Simulation summary

crystal; symmetry; system; theory; largest shift of a host atom [Å]
TiNbZn4; F-43m; neutral B interstitial, 24-atom supercell; DFT-r2SCAN; 0.393